Computed values

Within r²SCAN+rVV10, the reaction O(g) → O(surface) on Si0.5Ge0.5(100) with the buckled-dimer p(2×2) reconstruction, originally bare, with an adsorbed O density of 3.3 atoms nm⁻² (1.23 nm² surface cell) (remark: this method missed its lab check on metals; a rebuilt layer, which a real surface needn't reach; one random arrangement of the alloy) is found to have a ΔE_r averaged over coverage from 0 to this value of -6.83 eV.